1. titanium nickel aluminum antimonide Ti2Ni2AlSb (R3m), neutral antisite nickel on the titanium sublattice (site 2 of 2), 24-atom cell, from the pure elements: PET-OMat-S (machine-learned potential) formation energy 2.0 eV
2. CdHgSSe (P3m1), neutral Li interstitial, 36-atom cell: PBE calculated gap between filled and empty levels 0.000 eV